At the B3LYP-D4/C-PCM level, the second transition state in the aqueous cleavage of the Si-O bond of Si(OH)3-OSi(OSiH3)3 (a cluster model of SiO2) by OH⁻ (3 further explicit waters, etchant at 1 mol/L, associative path; at this point: Si-O breaks) shows a distance between the central Si and the leaving O of 2.254 Å and a modulus of the imaginary frequency ωi of 167 cm⁻¹.